## Cl5 Cs2 Ir1 O1 in I4mm, #107
HSE06 results
calculated band gap: 2.69 eV